Calculated properties

formula	space group	system	theory	remark	calculated widest gap near the Fermi level [eV]	calculated gap between filled and empty levels [eV]	net spin moment of the cell [μB]	largest spin moment on one atom [μB]
Cs2SrMnBr6	P-3m1	neutral Br vacancy, 30-atom cell	HSE06	doubtful: the run may have ended in a false, metastable or unconverged electronic or spin state	3.701	0.032	14.04	4.660